compound  symmetry  system  functional  remark  result
quartz (silicon(IV) oxide)  P3221, trigonal  N interstitial defect (N_i), lowest-energy configuration for each charge state  HSE06  not checked against measurements  V_rel (q = -1, EF = VBM) -9.3 Å³; relaxation volume in charge state -1 with the Fermi level at the conduction band minimum -26.1 Å³; change in formation energy per unit tensile biaxial strain in the (001) plane for charge state -1 with the Fermi level at the valence band maximum 4 meV/%; strain sensitivity of the defect formation energy under [100] uniaxial tensile stress, signed minimum over orientations (q = -1, Fermi level at VBM) -59 meV/%; max ∂E_form/∂ε for [100] uniaxial stress, tension positive, maximum taken over orientations, charge state q = -1, εF = VBM 37 meV/%
gas-phase dissociative ionization e⁻ + SiH2(NHtBu) → SiH2⁺ + NHtBu + 2 e⁻  -  -  PBE0-D3(BJ)//ωB97X-D3(BJ)  not checked against measurements  minimum energy thermochemically required for the reaction at 0 K 12.27 eV
gas-phase ion-pair formation e⁻ + GaMe(NiPr2) → GaMe⁺ + NiPr2⁻ + e⁻  -  -  ωB97M-V//ωB97X-D3(BJ)  not checked against measurements  minimum energy thermochemically required for the reaction at 0 K 8.49 eV
SiH3OC(CH3)(CHC(CH3)(O))(a) → SiH2OC(CH3)(CHC(CH3)(O))(a) + H(a) on NiSi2 (111) with Si termination  -  -  harmonic transition-state theory on RPBE//rev-vdW-DF2  a lower, chelated state may have been missed  log10 kf(200 °C) in s⁻¹ 3.6; log10 kf(300 °C) in s⁻¹ 5.1; log10 kf(400 °C) in s⁻¹ 6.1
monoclinic hafnium(IV) oxide  P21/c, monoclinic  B on the Hf site (B_Hf), dopant-favourable growth limit, (Δμ_B, Δμ_Hf) = (-4.8, -9.21) eV with respect to the elements  r2SCAN with HSE06 band edges  not checked against measurements  formation energy (charge +3, Fermi level at VBM) 1.07 eV; formation energy (charge +2, Fermi level at VBM) 1.92 eV; formation energy (charge +1, Fermi level at VBM) 2.75 eV; formation energy (charge -1, Fermi level at VBM) 4.04 eV; defect formation energy at mid-gap 1.20 eV
bare Ru(0001)  -  reaction Hf(OtBu)4 → C16H35HfO4* + H* (by C-H scission; Hf(OtBu)4 = tetrakis(tert-butoxo)hafnium) at a full inhibitor layer of butylphosphonic acid (bound by BuPO3H2 → PC4H10O3* + ½ H2; 5.7 per nm²), less one molecule per cell,, 1.57 nm² cell  r2SCAN+rVV10  not checked against measurements; from a constrained structure, not a true saddle; the reference layer relaxed to a lower form  transition-state energy referenced to the reactants at infinite separation 3.04 eV; surface reaction barrier starting from the adsorbed state 3.92 eV; increase in TS energy caused by the inhibitor, relative to the uninhibited surface, each at its best site 5.36 eV
bond-breaking step that turns adsorbed Si2H6 into adsorbed SiH3SiH2 plus hydrogen adatom on Co/Si-terminated CoSi(100)  -  -  RPBE//rev-vdW-DF2  the barrier may be too low, as DFT didn't follow the whole path; it probably has a faster way to split  activation barrier relative to the adsorbed reactant 0.24 eV; transition-state energy relative to the gas-phase reactant -1.09 eV
V_O defect in the interface region of a-Al2O3 on a-InGa3Zn2O8  -  at a depth of 0.4 Å in amorphous Al2O3 from interface 2, with 2 Al, 1 Ga and 1 In nearest neighbors  HISS  one site in one model; one charge is only metastable; a nearby site is lower; a lower state of another sort isn't counted; includes a wider rearrangement of the stack; not converged with the cell's size; a lower structure may be missing; the same calculation in HSE06 missed its lab check  thermodynamic charge-state transition energy (+2/0) measured from the valence band top of amorphous InGa3Zn2O8 4.44 eV
Pca2₁ ZrO2 with 6.25% In on cation sites, compensated by vacancies on 1.56% of O sites  -  (111)-oriented film, ε = -2% (biaxial), one Zr30In2O63 special quasirandom structure, monodomain, x1 along the long cell axis, x3 along P referenced to fluorite  r²SCAN  not checked against measurements  d33,eff of a clamped film along the film normal -4.10 pm/V
elementary step CH3CN* + * → CH2CN* + H* on Ni(111)  -  -  optB88-vdW//rev-vdW-DF2  not checked against measurements  ΔE_rxn (species adsorbed separately) 0.42 eV
gaseous AlF3(PMe3)  -  name: trifluoro(trimethylphosphine)aluminium  r2SCAN-D4//ωB97X-D3(BJ)  not checked against measurements; the ion is at best metastable; a dipole-bound anion wouldn't show in this basis  adiabatic EA with the anion optimized to a complex of weakly interacting fragments -0.21 eV
the gas-phase reaction WF6 + SiH3NHSiH3 → W(N(SiH3)2)F5 + HF  -  second reactant: a molecular model of an imide bridge; surface modeled: silicon nitride  ωB97M-V//ωB97X-D3(BJ)  not checked against measurements  enthalpic barrier at 298 K from infinitely separated reactants along the singlet reaction path 104.5 kJ mol⁻¹
4H-carborundum  -  Rh interstitial defect (Rh_i), total magnetization (μB): 0 for q = +3, 1 for q = +2  DD-r2SCAN  such values missed their lab check  vertical emission energy for recombination of a conduction band electron with the defect in charge state +3 2.39 eV; vertical absorption energy for exciting an electron from the defect at charge +2 to the conduction band 3.24 eV; vertical photoluminescence energy for hole capture at charge +2 0.26 eV; vertical valence-band-to-defect transition energy, initial charge +3 1.12 eV
amorphous In-Ga-Zn oxide (In:Ga:Zn = 4:2:3)  -  O atom (neighbours Zn at 2.02 Å (which has 4 O), In at 2.06 Å (6 O), Zn at 2.07 Å (4 O), In at 2.14 Å (5 O)), defect-free, quenched sample 3, rearranged to a lower form, 1 eV broadening, energy scale calibrated to ZnO's measured peak  LAK with a full core hole on r2SCAN geometries  such values missed their lab check; a learned potential made the glass  O K-edge absorption onset at a cross section of 0.25 Mb 531.34 eV; spectral centroid Ec of the oxygen K-edge absorption in the range 528 to 548 eV 538.49 eV; energy of the 1st of 4 peaks in the oxygen K-edge X-ray absorption spectrum 532.2 eV; energy of the 2nd of 4 maxima in the oxygen K-edge X-ray absorption spectrum 535.2 eV; energy of the 3rd of 4 peaks in the O K-edge XAS spectrum 538.9 eV; oxygen K-edge absorption peak energy (4th of 4 peaks) 543.5 eV
dissociative ionization of gas-phase GeF3Cl by electron impact to give GeF3⁺ + Cl + 2e⁻  -  -  ωB97M-V//ωB97X-D3(BJ)  not checked against measurements  minimum energy thermochemically required for the reaction at 0 K 14.08 eV
aqueous oxidation of the Si-Si bond of SiH(OH)-SiH2 in the ring SiH(OH)(SiH2)3 (a cluster model of amorphous silicon) by HO2⁻  -  microsolvated by 3 additional H2O, c(etchant) = 1 mol/L, oxidation in multiple steps  ωB97M-V/C-PCM//B3LYP-D4  this method missed its lab check  ΔG of the reactant complex vs. separated reactants (25 °C) -17.9 kJ mol⁻¹; activation free energy from the separated reactants to the first transition state (Si–O bond formation) at 25 °C 5.7 kJ mol⁻¹; free energy ΔG of the reaction intermediate referenced to infinitely separated reactants (adduct, 25 °C) -26.4 kJ mol⁻¹; ΔG(TS2) vs. separated reactants (Si–O formation, Si–Si and O–O scission, H transfer, 25 °C) -13.5 kJ mol⁻¹; Gibbs free energy of the product complex relative to the separated reactants at 25 °C -579.2 kJ mol⁻¹